DFT results

formula  case  theory  site spin magnetisation (Voronoi-cell integration) [electrons]
Si  Ga_Si-Fe_i pair, charge +1, spin 2, about Cs symmetry, nucleus: Si with 4 Si at 2.36 to 2.42 Å and 1 Fe at 2.72 Å, 2.72 Å from the atom with the most spin  DD-PBE0 on HSE06 geometries  0.039